Within r²SCAN, CuKCs₂F₆ (space group #225) is found to have a volume of 17.9 Å³/atom.

CuZrGe (space group #139) was studied in r²SCAN, where its volume equals 16.3 Å³/atom.

Within r²SCAN, AlZn₂PdLa (space group #44) is found to have a volume of 19.7 Å³/atom.

Within r²SCAN, GaZr₄Si (space group #124) is found to have a volume of 19.9 Å³/atom.

CuNaFr₂F₆ (space group #225) was studied in r²SCAN, where its volume equals 17.1 Å³/atom.

PdNdAs (space group #194) was studied in r²SCAN, where its volume equals 21.5 Å³/atom.

Within r2SCAN+rVV10, IrCs₂Cl₅F (space group #107) is found to have a volume of 28.0 Å³/atom.

Within r2SCAN+rVV10, C₈H₁₆N₂O₆Zn (space group #14) is found to have a volume of 7.8 Å³/atom.